DFT results

When a neutral vacancy on the nitrogen sublattice (next to 1 Ge and 2 Zr) in Zr₃Ge₃N₈ (space group No. 146) (28-atom host supercell, chemical potentials taken from the elemental phases) is calculated with revTPSS (remark: doubtful: it includes the strain energy of another functional's geometry), the E_form is 2.26 eV. We ran DFT-PBEsol on neutral hydrogen in an interstitial position in AlScCO (space group No. 186) (32-atom host supercell, chemical potentials taken from the elemental phases) and found that its E_form is 0.87 eV. We ran DFT (LDA) on a neutral Sb-on-Se antisite in SbTaS2Se2 (space group P-6m2) (24-atom cell, from the pure elements) (remark: doubtful: it includes the strain energy of another functional's geometry) and found that its E_form is 1.00 eV. When a neutral vacancy on the zinc sublattice (site 1 of 2) in ZnCdO₂ (space group No. 156) (32-atom host supercell, chemical potentials taken from the elemental phases) is calculated with PBEsol+D3 (remark: doubtful: it includes the strain energy of another functional's geometry), the E_form is 6.33 eV. We ran SevenNet-0 (machine-learned potential) on a neutral vacancy on the titanium sublattice (site 1 of 3) in Ti₃SrBa₂O₉ (space group No. 38) (30-atom host supercell, chemical potentials taken from the elemental phases) and found that its E_form is 13.63 eV. When neutral interstitial carbon in zinc-blende TiC (space group No. 216) (in the titanium-rich limit, using a cell of 54 atoms) is calculated with DFT-r2SCAN (remark: doubtful: it includes the strain energy of another functional's geometry), the E_form is 1.70 eV. We ran PET-OMat-S (machine-learned potential) on a neutral germanium antisite on the silicon site (site 1 of 5) in SiGe (space group No. 1) (in the germanium-rich limit, using a cell of 30 atoms) and found that its E_form is 0.06 eV. We ran DFT (LDA) on neutral oxygen in an interstitial position in In₂Au (space group No. 129) (in the indium-rich limit, using a cell of 24 atoms) (remark: doubtful: it includes the strain energy of another functional's geometry) and found that its E_form is -2.40 eV. We ran DFT-r2SCAN on a neutral vacancy on the manganese sublattice in L21 InMnNi₂ (32-atom host supercell, chemical potentials taken from the elemental phases) (remark: doubtful: it includes the strain energy of another functional's geometry) and found that its E_form is 1.79 eV. When a neutral zinc antisite on the tellurium site (4-fold site) in ZnHg₂Te₃ (space group No. 5) (biaxially strained by -2% in the (100) plane (ordered-cell indices), supercell of 24 atoms, chemical potentials of the pure elements) is calculated with r2SCAN+D3(BJ), the E_form is 1.51 eV. When a neutral H interstitial in Pt (space group Fm-3m) (27-atom cell, from the pure elements) is calculated with DFT-PBEsol (remark: doubtful: it includes the strain energy of another functional's geometry), the E_form is 0.19 eV. When a neutral Al interstitial in Ag2AlGaTe4 (space group I-4) (32-atom cell, from the pure elements) is calculated with r2SCAN+D3(BJ) (remark: doubtful: it includes the strain energy of another functional's geometry), the E_form is 1.23 eV. We ran DFT-PBE on a neutral vacancy on the gallium sublattice (next to 1 As and 3 Sb) in Ga₂AsSb (space group No. 156) (36-atom host supercell, chemical potentials taken from the elemental phases) and found that its E_form is 1.72 eV. We ran DFT-PBE on neutral interstitial zinc in zinc-blende ZnO (in the zinc-rich limit, using a cell of 32 atoms) and found that its E_form is 3.36 eV. We ran DFT (LDA) on a neutral vacancy on the antimony sublattice in hexagonal NiSb (in the antimony-rich limit, using a cell of 48 atoms) (remark: doubtful: it includes the strain energy of another functional's geometry) and found that its E_form is 2.76 eV. We ran DFT (LDA) on a neutral Ge vacancy (site 2 of 2) in Ge3Si7 (space group C2) (40-atom cell, Ge-rich) (remark: doubtful: it includes the strain energy of another functional's geometry) and found that its E_form is 4.03 eV.